{"compound": "ZrTeSe2", "space_group": "P2_1/m, no. 11", "method": "r2SCAN+rVV10", "number of 4d electrons per zirconium atom in filled states": 2.8, "number of 5s electrons per tellurium atom in filled states": 1.9, "barycentre of the filled part of the Te 5s band referenced to the Fermi energy [eV]": -10.93, "number of 5p electrons per tellurium atom in filled states": 4.0, "barycentre of the filled part of the Te 5p band referenced to the Fermi energy [eV]": -2.75, "number of 4p electrons per selenium atom in filled states": 4.5}
{"compound": "Y2Pd2Pb", "space_group": "P4/mbm, no. 127", "method": "DFT (r2SCAN)", "number of 4d electrons per yttrium atom in filled states": 1.9, "barycentre of the filled part of the Y 4d band referenced to the Fermi energy [eV]": -2.50, "number of 4d electrons per palladium atom in filled states": 9.3, "barycentre of the filled part of the Pd 4d band referenced to the Fermi energy [eV]": -3.42, "number of 6s electrons per lead atom in filled states": 1.5, "barycentre of the filled part of the Pb 6s band referenced to the Fermi energy [eV]": -8.95}
{"compound": "Cs3Zn2CoF9", "space_group": "R-3m, no. 166", "method": "r2SCAN+U", "number of 5p electrons per cesium atom in filled states": 6.0, "centroid of the occupied Cs 5p PDOS (E_VBM = 0) [eV]": -6.38, "number of 3d electrons per zinc atom in filled states": 10, "centroid of the occupied Zn 3d PDOS (E_VBM = 0) [eV]": -4.58, "number of 3d electrons per cobalt atom in filled states": 7.2, "centroid of the occupied Co 3d PDOS (E_VBM = 0) [eV]": -2.15}
{"compound": "Mn2O3F", "space_group": "Amm2, no. 38", "method": "r2SCAN+U", "number of 3d electrons per manganese atom in filled states": 4.8, "centroid of the occupied Mn 3d PDOS (E_VBM = 0) [eV]": -4.28, "number of 2p electrons per oxygen atom in filled states": 5.0, "centroid of the occupied O 2p PDOS (E_VBM = 0) [eV]": -3.60, "number of 2p electrons per fluorine atom in filled states": 5.6, "centroid of the occupied F 2p PDOS (E_VBM = 0) [eV]": -5.51}
{"compound": "LaCrAs2", "space_group": "R-3m", "method": "DFT (r2SCAN)", "number of 5d electrons per lanthanum atom in filled states": 2.1, "number of 4f electrons per lanthanum atom in filled states": 0.2, "barycentre of the filled part of the La 4f band referenced to the Fermi energy [eV]": -1.90, "number of 3d electrons per chromium atom in filled states": 4.8, "barycentre of the filled part of the Cr 3d band referenced to the Fermi energy [eV]": -2.41, "number of 4s electrons per arsenic atom in filled states": 1.5}
{"compound": "PtGeAs", "space_group": "P2_1/c, no. 14", "method": "DFT (r2SCAN)", "number of 4s electrons per arsenic atom in filled states": 1.7, "centroid of the occupied As 4s PDOS (E_VBM = 0) [eV]": -11.35, "number of 4p electrons per arsenic atom in filled states": 3.4, "centroid of the occupied As 4p PDOS (E_VBM = 0) [eV]": -3.76}
{"compound": "Cd4Te3S", "space_group": "Pmm2, no. 25", "method": "r2SCAN+rVV10", "number of 4d electrons per cadmium atom in filled states": 10, "centroid of the occupied Cd 4d PDOS (E_VBM = 0) [eV]": -8.33, "number of 5s electrons per tellurium atom in filled states": 1.9, "centroid of the occupied Te 5s PDOS (E_VBM = 0) [eV]": -10.79, "number of 5p electrons per tellurium atom in filled states": 5.1, "centroid of the occupied Te 5p PDOS (E_VBM = 0) [eV]": -1.99}
{"compound": "CuAu2GeTe4", "space_group": "I-4, no. 82", "method": "r2SCAN+rVV10", "number of 3d electrons per copper atom in filled states": 9.8, "barycentre of the filled part of the Cu 3d band referenced to the Fermi energy [eV]": -2.67, "number of 5d electrons per gold atom in filled states": 9.7, "barycentre of the filled part of the Au 5d band referenced to the Fermi energy [eV]": -4.15, "number of 4s electrons per germanium atom in filled states": 1.5, "barycentre of the filled part of the Ge 4s band referenced to the Fermi energy [eV]": -9.31}
{"compound": "YAgAu4", "space_group": "F-43m", "method": "DFT (r2SCAN)", "number of 4d electrons per yttrium atom in filled states": 2.1, "barycentre of the filled part of the Y 4d band referenced to the Fermi energy [eV]": -3.06, "number of 4d electrons per silver atom in filled states": 9.9, "barycentre of the filled part of the Ag 4d band referenced to the Fermi energy [eV]": -4.60, "number of 5d electrons per gold atom in filled states": 9.7, "barycentre of the filled part of the Au 5d band referenced to the Fermi energy [eV]": -4.94}
{"compound": "Zr4CrZn3", "space_group": "P4/mmm", "method": "DFT (r2SCAN)", "number of 4d electrons per zirconium atom in filled states": 3.4, "barycentre of the filled part of the Zr 4d band referenced to the Fermi energy [eV]": -1.79, "number of 3d electrons per chromium atom in filled states": 5.0, "barycentre of the filled part of the Cr 3d band referenced to the Fermi energy [eV]": -1.95, "number of 3d electrons per zinc atom in filled states": 9.9, "barycentre of the filled part of the Zn 3d band referenced to the Fermi energy [eV]": -7.30}
{"compound": "LaCuGa", "space_group": "C2/m, no. 12", "method": "DFT (r2SCAN)", "number of 5d electrons per lanthanum atom in filled states": 2.3, "barycentre of the filled part of the La 5d band referenced to the Fermi energy [eV]": -2.12, "number of 4f electrons per lanthanum atom in filled states": 0.2, "barycentre of the filled part of the La 4f band referenced to the Fermi energy [eV]": -1.47, "number of 3d electrons per copper atom in filled states": 9.7, "barycentre of the filled part of the Cu 3d band referenced to the Fermi energy [eV]": -2.97}
{"compound": "PbDyCuSe3", "space_group": "Pnma", "method": "DFT (r2SCAN)", "number of 4p electrons per selenium atom in filled states": 4.7, "centroid of the occupied Se 4p PDOS (E_VBM = 0) [eV]": -2.76}
{"compound": "K2TlVO4", "space_group": "Pmmn, no. 59", "method": "DFT (r2SCAN)", "number of 3d electrons per vanadium atom in filled states": 3.0, "centroid of the occupied V 3d PDOS (E_VBM = 0) [eV]": -2.82, "number of 2p electrons per oxygen atom in filled states": 4.9, "centroid of the occupied O 2p PDOS (E_VBM = 0) [eV]": -1.77}
{"compound": "TlGa3I4", "space_group": "Cmmm, no. 65", "method": "r2SCAN+rVV10", "number of 6s electrons per thallium atom in filled states": 2.0, "centroid of the occupied Tl 6s PDOS (E_VBM = 0) [eV]": -4.82, "number of 6p electrons per thallium atom in filled states": 1.0, "number of 4s electrons per gallium atom in filled states": 1.9, "centroid of the occupied Ga 4s PDOS (E_VBM = 0) [eV]": -4.06, "number of 4p electrons per gallium atom in filled states": 1.1}
{"compound": "K2GeSi3O9", "space_group": "P63/m", "method": "DFT (r2SCAN)", "number of 3p electrons per silicon atom in filled states": 0.9, "centroid of the occupied Si 3p PDOS (E_VBM = 0) [eV]": -4.60, "number of 2p electrons per oxygen atom in filled states": 5.2, "centroid of the occupied O 2p PDOS (E_VBM = 0) [eV]": -2.76}
{"compound": "Zr6ZnIn", "space_group": "Pm-3, no. 200", "method": "DFT (r2SCAN)", "number of 5p electrons per indium atom in filled states": 2.5, "barycentre of the filled part of the In 5p band referenced to the Fermi energy [eV]": -2.39}
{"compound": "MgGeBr4", "space_group": "C2/m", "method": "r2SCAN+rVV10", "number of 4s electrons per germanium atom in filled states": 2.0, "centroid of the occupied Ge 4s PDOS (E_VBM = 0) [eV]": -6.23, "number of 4p electrons per germanium atom in filled states": 1.6, "number of 4p electrons per bromine atom in filled states": 5.5, "centroid of the occupied Br 4p PDOS (E_VBM = 0) [eV]": -2.64}
{"compound": "CaIr2Zn2B", "space_group": "P4/mmm, no. 123", "method": "DFT (r2SCAN)", "number of 5d electrons per iridium atom in filled states": 8.2, "barycentre of the filled part of the Ir 5d band referenced to the Fermi energy [eV]": -3.36, "number of 3d electrons per zinc atom in filled states": 10, "barycentre of the filled part of the Zn 3d band referenced to the Fermi energy [eV]": -7.33, "number of 2p electrons per boron atom in filled states": 2.7, "barycentre of the filled part of the B 2p band referenced to the Fermi energy [eV]": -4.60}
{"compound": "LaPd3Au9", "space_group": "C2/m", "method": "DFT (r2SCAN)", "number of 5d electrons per lanthanum atom in filled states": 1.9, "barycentre of the filled part of the La 5d band referenced to the Fermi energy [eV]": -3.62, "number of 4f electrons per lanthanum atom in filled states": 0.2, "barycentre of the filled part of the La 4f band referenced to the Fermi energy [eV]": -2.57, "number of 4d electrons per palladium atom in filled states": 9.4, "barycentre of the filled part of the Pd 4d band referenced to the Fermi energy [eV]": -2.54}
{"compound": "Li2TlBi", "space_group": "Fm-3m, no. 225", "method": "DFT (r2SCAN)", "number of 6s electrons per thallium atom in filled states": 1.8, "centroid of the occupied Tl 6s PDOS (E_VBM = 0) [eV]": -6.02, "number of 6p electrons per thallium atom in filled states": 1.8, "centroid of the occupied Tl 6p PDOS (E_VBM = 0) [eV]": -2.46, "number of 6s electrons per bismuth atom in filled states": 1.7, "centroid of the occupied Bi 6s PDOS (E_VBM = 0) [eV]": -10.50}
{"compound": "Ba2AlSnTe5", "space_group": "Cmc2_1, no. 36", "method": "r2SCAN+rVV10", "number of 5s electrons per tellurium atom in filled states": 1.8, "barycentre of the filled part of the Te 5s band referenced to the Fermi energy [eV]": -10.67, "number of 5p electrons per tellurium atom in filled states": 4.8, "barycentre of the filled part of the Te 5p band referenced to the Fermi energy [eV]": -2.03}
{"compound": "CsHBrF", "space_group": "Pm, no. 6", "method": "r2SCAN+rVV10", "number of 5p electrons per cesium atom in filled states": 6.0, "centroid of the occupied Cs 5p PDOS (E_VBM = 0) [eV]": -6.80, "number of 1s electrons per hydrogen atom in filled states": 0.3, "centroid of the occupied H 1s PDOS (E_VBM = 0) [eV]": -6.60, "number of 4p electrons per bromine atom in filled states": 5.7, "centroid of the occupied Br 4p PDOS (E_VBM = 0) [eV]": -0.69}
{"compound": "Rb2SrSnO4", "space_group": "I-4, no. 82", "method": "DFT (r2SCAN)", "number of 2p electrons per oxygen atom in filled states": 5.2, "centroid of the occupied O 2p PDOS (E_VBM = 0) [eV]": -0.82}
{"compound": "SrNb2O4", "space_group": "Pbcm", "method": "DFT (r2SCAN)", "number of 4d electrons per niobium atom in filled states": 3.3, "centroid of the occupied Nb 4d PDOS (E_VBM = 0) [eV]": -3.78, "number of 2p electrons per oxygen atom in filled states": 5.0, "centroid of the occupied O 2p PDOS (E_VBM = 0) [eV]": -5.62}